RPBE//rev-vdW-DF2 run on AlH(CH3)2* dissociation to Al(CH3)2* and H* on the Al/Sc-terminated Al3Sc(111) surface at a preadsorbed Al coverage of 16.4 nm⁻², cell cross-section 1.16 nm^2 (remark: the barrier may be too high, as the path starts above the reactants' lowest state; counts from the reactant's rearranged layer; the clean surface was searched harder than the layer) finished: change in transition-state energy from the clean surface, with both energies relative to the gas = 0.36 eV
PBE0-D3(BJ)//ωB97X-D3(BJ) run on Cl⁻ + MoCl4⁺ ion-pair channel of gas-phase MoCl5 under electron impact (remark: not checked against measurements) finished: thermodynamic energy threshold E_thr at 0 K = 7.14 eV
TASK on r²SCAN geometries run on crystalline InGaZnO4 (R3m) at a substitutional Si doping level of 1.4×10²¹/cm³ (Zn-site fraction 11.1%), crystalline, separate Ga and Zn layers, periodic dopants (q = 0), undoped r2SCAN cell, w/o SOC (remark: not checked against measurements) finished: no. of mobile electrons per dopant atom = 2
r2SCAN run on low-density a-InGaZnO4 (ρ = 4.75 g/cm³), Ga atom (bonded to 4 O; 3.17 Å from the defect) at interstitial H (charge -1; as H on metal; nearest metals In at 1.9 Å, In at 1.9 Å, Ga at 3.2 Å, Ga at 3.2 Å and Zn at 3.3 Å) (remark: such values missed their lab check; a learned potential made the glass; usually not the lowest form at this charge; includes a lasting rearrangement of the glass) finished: ⁷¹Ga quadrupole coupling constant (C_Q) = -12.7 MHz, quadrupole asymmetry parameter η = 0.10
ωB97X-D3(BJ) run on the reactant complex of the gas-phase abstraction TaI5 + SiH3 → TaI4 + SiH3I, doublet finished: fragment spin population of reactant 1 = 0.11
r2SCAN run on H at an interstitial site in amorphous In-Ga-Zn oxide (In:Ga:Zn = 2:1:3 at. ratio), average of O sites with first-shell composition In1Zn3 (remark: a learned potential made the glass; not checked against measurements) finished: E − ⟨E⟩ over O sites at q = +1 = -0.05 eV
r²SCAN ΔSCF run on c-In2O3, H_i–O_i complex, charge -1, atom: O with 1 H at 0.97 Å, 3 In at 2.19 to 2.20 Å and 3 O at 2.43 to 2.44 Å, part of the defect (remark: such values missed their lab check) finished: O 1s core-level shift (CLS) referenced to the ideal bulk crystal = 0.61 eV, initial-state component of the oxygen 1s XPS chemical shift, referenced to the defect-free host = -0.29 eV, ΔEB(O 1s) due to final-state effects (vs. the pristine host) = 0.90 eV
ωB97M-V//r²SCAN+rVV10 run on hydroxylated monoclinic ZrO2(-111) with 4.5×10¹⁴ cm⁻² bridging OH groups, reaction O-Zr(NMe2)3* → O-Zr(NMe2)(NMeCH2)* + HNMe2 (hydrogen transfer between ligands; following O-H* + Zr(NMe2)4 → O-Zr(NMe2)3* + HNMe2; the grafted Zr is bonded to two O of the surface), periodic surface cell, 1.33 nm² (remark: not checked against measurements) finished: E_rxn to fully separated products = 2.25 eV, energy of reaction to the separated products, best of the sites examined = 2.13 eV, reaction energy, final state = products on the surface before desorption = 0.97 eV, desorption energy of the gaseous product = 1.28 eV
optB88-vdW//r²SCAN+rVV10 run on non-crystalline Si3N4 with 4.3 surface NH2 and 4.3 surface NH per square nanometer, HfI4 adsorbed, simulation cell cross-section 1.16 nm² (remark: not checked against measurements; includes a surface proton's move; one patch of a glass that a learned potential made; the slab has a lower form) finished: energy change on adsorption of the intact molecule (negative if bound) = -2.28 eV
LAK on r²SCAN geometries run on amorphous In-Zn mixed oxide with a molar In-to-Zn ratio of 1:3, Zn atom (bonded to 4 O at 1.89 to 2.11 Å), defect-free, melt-quenched sample 2 (remark: such values missed their lab check; a learned potential made the glass) finished: ⁶⁷Zn quadrupolar coupling constant C_Q = 27.9 MHz
RPBE run on single Ru adatom at a type-A step edge (square microfacet) of Ru(0001) with every third edge atom replaced by Sb (remark: the same calculation in r2SCAN+rVV10 missed its lab check on barriers; the adatom is metastable, as it's lower once it enters or rearranges the surface; functionals disagree on its spin; the added element's arrangement is assumed) finished: terrace migration energy for hopping, upper terrace = 0.688 eV, activation energy for adatom hopping along the foot of the step = 1.414 eV, barrier for adatom descent by rolling over the step edge, from the upper-edge site = 0.801 eV, step-edge (Ehrlich–Schwoebel) barrier for interlayer hopping, descent saddle minus terrace saddle = 0.376 eV, step-edge exchange barrier for downward transport, referenced to the adatom at the upper edge = 0.393 eV, Ehrlich–Schwoebel barrier for exchange (step-descent saddle energy minus terrace saddle energy) = -0.032 eV
HISS run on zinc-blende GaAs, V_Ga center, net spin moment: 1 μB for charge -2, 0 μB for charge -3 (remark: such barriers missed their lab check, and real ones can be far lower) finished: Eb,n (classical, CC diagram, q = -2 before capture) = 0.12 eV, Eb (Marcus), electron capture, q = -2 = 0.19 eV, Eb (Marcus), hole capture, q = -3 = 0.33 eV